Simulation summary

At the DFT-PBEsol level, 2H-SiC shows a ΔE relative to R3m of 4.26 meV atom⁻¹.